Computed values

Formula  Space group  Functional  Calculated Eg^dir [eV]  Calculated electronic band gap Eg with SOC included [eV]
ZnNiSnO9P2  No. 62  r2SCAN+U  3.17  3.17